Calculated properties

Formula & System & Functional & d$_{min}$(Ga–In) reached in the cell [Å] & Shortest In-In interatomic distance in the supercell during the trajectory [Å] \\
\hline
ordered In$_{0.5}$Ga$_{0.5}$As & gallium recoil atom, CuAu-ordered zinc blende structure, bonded to 4 As, 144-atom cell at 0 K, kicked along [0.79 -1 -0.08], 30° from pointing at a bonded neighbour, on a line that passes 0.6 Å from the Ga atom 4.1 Å ahead, one trajectory after a recoil of 13.1 eV & r2SCAN molecular dynamics & 2.39 & 3.12 \\